Computed values

| compound | space group | case | functional | remark | energy difference ΔE with respect to the P-1 phase [meV per atom] |
|---|---|---|---|---|---|
| CsIBr6 | P-1, #2 | P1 before optimization | DFT (LDA) | doubtful: it includes the strain energy of another functional's geometry | 0.36 |
| Ag5Al4 | I4/mmm, #139 | - | SCAN+rVV10 | doubtful: it includes the strain energy of another functional's geometry | 24.61 |